First-principles data

compound & space group & theory & atomic volume [Å³/atom] \\
\hline
monoclinic Ga2AlN3 & Pm, monoclinic & DFT-PBEsol & 11.1 \\